First-principles data

With GGA-PBEsol, we obtain for MnFe (space group Pm-3m) (-3% uniaxial strain along [111]) a calculated band gap of 0.00 eV.
With GGA-PBEsol, we obtain for SnGeC2 (space group Cm) (+1% biaxial strain in the (001) plane, other dimensions held) a mean electron mass of 0.19 m_e.
Calculations on MoSiC2 (space group P3m1) (+3% biaxial strain in the (11-20) plane) with PET-MAD-S 1.6 (machine-learned potential) yield an energy relative to the unstrained cell of 27.89 meV/atom and a mean in-plane stress, positive in tension of 12.91 GPa.
Calculations on CsCl-type rhodium aluminide with r²SCAN yield a bulk modulus of 216 GPa.